First-principles data

In2AsP [P-4m2, tetragonal], Al interstitial defect (Al_i) by r2SCAN+rVV10 (remark: with one In atom pushed out of its site, sensitive to the k-mesh, may include the filling of a band) -> voltage for one added Al atom -0.93 V
Sc6MgIr5 [Immm, orthorhombic] by r2SCAN -> volume 17 Å³/atom
tantalum tetratelluride [P4/mcc, tetragonal], (100) surface plane by r2SCAN -> surface energy 0.1 J/m2
Ca3Cu4 [Cmcm, orthorhombic], (010) surface plane by r2SCAN -> work function 2.4 eV
Sr3(BO3)P [P6_3/mmc, hexagonal] by PBEsol, at the ground state's structure -> estimated depth of Ce³⁺'s 5d level below the conduction band 0.44 eV
LaRh5Si2 [Immm, orthorhombic] by r2SCAN -> volume 16 Å³/atom
CeIrSi3 [I4mm, tetragonal] by r2SCAN -> bulk modulus 129 GPa
Ca3In2O6 [Pmc2_1, orthorhombic], (012) surface plane by r2SCAN (remark: may be polar) -> surface energy 1.6 J/m2
NiAs-type TiSb [P63/mmc], (10-10) surface by PBEsol -> surface energy 1.2 J/m2
Sc3Hf5N8 [R-3m, rhombohedral], (01-12) surface plane by the study of adsorption in HSE06 (starting from r2SCAN's structures) (remark: on one of two sides that nearly tie) -> adsorption energy of H by HSE06 -0.60 eV, adsorption energy of S by HSE06 -1.68 eV, adsorption energy of H less that of S by HSE06 1.09 eV
Zn2GaO2N [Cmc21] by B3LYP -> calculated band gap 2.9 eV
double perovskite lanthanum magnesium titanate, (010) surface plane by band alignment (HSE06, as a correction to r2SCAN) -> barrier for electrons from GaN by HSE06 1.01 eV, barrier for holes from GaN by HSE06 0.80 eV, limiting barrier from GaN by HSE06 at the most stable face 0.80 eV